DFT results

| compound | system | theory | min. Hf-O bond distance [Å] | max. Hf-O bond distance [Å] | interatomic distance of the Hf-N bond (substrate to adsorbate) [Å] |
|---|---|---|---|---|---|
| hydroxylated monoclinic HfO2(-111) surface (2.3 terminal OH/nm², 2.3 bridging OH/nm²) | surface Hf atom (bonded to 6 O, and to N of the adsorbate; 1.8 Å below the adsorbate-free surface's top heavy atom) beside intact adsorbed NH3, coverage 0.76 per nm² | r2SCAN+rVV10 | 2.07 | 2.24 | 2.35 |